Simulation summary

Formula & Symmetry & Theory & Onset of direct absorption at 1 per μm [eV] & Theoretical onset above band gap [eV] & Onset of direct absorption at 10 per μm [eV] & Direct absorption at 589 nm [per μm] & Efficiency of an ideal solar cell 0.5 μm thick by direct absorption [%] \\
\hline
silver zirconium vanadium oxide AgZrVO$_5$ & C2/c & r2SCAN shifted to the HSE06 gap & 3.71 & 0.25 & 3.81 & 0.00 & 0.6 \\